ordered Hf0.5Zr0.5O2 (Pc, No. 7), (N(O)–Ta(Hf)) defect complex, polar orthorhombic phase, Hf and Zr in alternate (001) planes, charge -1, spin 1/2, on the O site with 2 Hf and 2 Zr at a mean 2.19 Å, about C1 symmetry, nucleus: Zr with 6 O at 2.07 to 2.28 Å and 1 N at 2.09 Å, 3.42 Å from the atom with the most spin / PBEsol on HSE06 geometries / Voronoi atomic spin population ρ 0.012 electrons
monoclinic HfO2 (P21/c), Sc on Hf's site next to W on Hf's site, charge 0, spin 1/2, about C1 symmetry, nucleus: W with 7 O at 1.90 to 2.22 Å, part of the defect and with the most spin / r2SCAN on HSE06 geometries / Voronoi atomic spin population ρ 0.745 electrons
3C-CSi, (P(Si)–H(i)) defect complex, 3C polytype, charge +1, spin 1/2, about C3v symmetry, nucleus: C with 4 Si at 1.87 to 1.90 Å, 3.56 Å from the atom with the most spin, mean of 3 alike / r2SCAN on HSE06 geometries (remark: this charge is never the stable one) / Voronoi atomic spin population ρ 0.001 electrons
corundum (Al2O3), Os(Al) defect, charge +1, spin 1, about C1 symmetry, nucleus: Os with 6 O at 1.94 to 2.02 Å, part of the defect and with the most spin / r2SCAN on HSE06 geometries (remark: not fully relaxed) / Voronoi atomic spin population ρ 1.440 electrons
beta-Si3N4 (P63/m), Re on Si's site, charge +1, spin 1, about Cs symmetry, nucleus: Re with 4 N at 1.85 to 1.94 Å, part of the defect and with the most spin / PBEsol on HSE06 geometries / Voronoi atomic spin population ρ 1.209 electrons
diamond cubic Si (Fd-3m), Au on Si's site next to Te on Si's site, charge 0, spin 1/2, about Cs symmetry, nucleus: Au with 3 Si at 2.35 to 2.38 Å and 1 Te at 2.75 Å, part of the defect and with the most spin / DD-PBE0 on HSE06 geometries / Voronoi atomic spin population ρ 0.182 electrons
monoclinic O2Zr, (Al(Zr)–Cl(O)) defect complex, charge -1, spin 1/2, on the O site with 3 Zr at a mean 2.09 Å, about C1 symmetry, nucleus: Al with 5 O at 1.82 to 2.03 Å and 1 Cl at 2.33 Å, part of the defect, 4.64 Å from the atom with the most spin / HSE / Voronoi atomic spin population ρ 0.000 electrons
C (Fd-3m), Li on C's site, charge -1, spin 1, about Cs symmetry, nucleus: C with 3 C at 1.49 Å and 1 Li at 1.81 Å, with the most spin, mean of 2 alike / r2SCAN on HSE06 geometries / Voronoi atomic spin population ρ 0.448 electrons
rutile O2Sn, Au(Sn) defect, charge -1, spin 1, about D2h symmetry, nucleus: Sn with 6 O at 2.02 to 2.08 Å, 3.2 Å from the atom with the most spin, mean of 2 alike / HSE (remark: the ground state is unsure) / Voronoi atomic spin population ρ 0.002 electrons / local s-channel spin population (PAW-sphere projection) -0.003 electrons / p contribution to the site's PAW-sphere spin magnetisation 0.002 electrons / integrated d spin density inside the atomic PAW sphere 0.001 electrons / f-orbital spin population in the atom's PAW sphere 0.001 electrons
wurtzite GaN (P63mc), Mg on Ga's site next to Zn on Ga's site, charge -1, spin 1/2, about C1 symmetry, nucleus: Ga with 4 N at 1.92 to 1.95 Å, 1.92 Å from the atom with the most spin, mean of 2 alike / r2SCAN on HSE06 geometries / Voronoi atomic spin population ρ -0.005 electrons
2H-AlN, (O(N)–Y(Al)) defect complex, charge 0, spin 1/2, about C1 symmetry, nucleus: Y with 4 N at 2.14 to 2.92 Å and 1 O at 2.22 Å, part of the defect, 2.99 Å from the atom with the most spin / PBEsol on HSE06 geometries (remark: this charge is never the stable one) / Voronoi atomic spin population ρ 0.188 electrons
hexagonal La2O3, (Y(La)–Zr(La)) defect complex, charge 0, spin 1/2, about Cs symmetry, nucleus: Y with 6 O at 2.25 to 2.41 Å, part of the defect, 3.95 Å from the atom with the most spin / DD-PBE0 on HSE06 geometries (remark: this charge is never the stable one) / Voronoi atomic spin population ρ 0.004 electrons
alpha-quartz SiO2 (P3221), S on O's site next to Zr on Si's site, charge -1, spin 1/2, about C1 symmetry, nucleus: Si with 4 O at 1.60 to 1.62 Å, 5.05 Å from the atom with the most spin / r2SCAN on HSE06 geometries / Voronoi atomic spin population ρ 0.003 electrons
cubic In2O3, Ag(In) defect, charge +1, spin 1/2, on the In site with 6 O at a mean 2.18 Å, about Ci symmetry, nucleus: In with 6 O at 2.12 to 2.26 Å, 3.37 Å from the atom with the most spin, mean of 2 alike / DD-PBE0 on HSE06 geometries / Voronoi atomic spin population ρ -0.002 electrons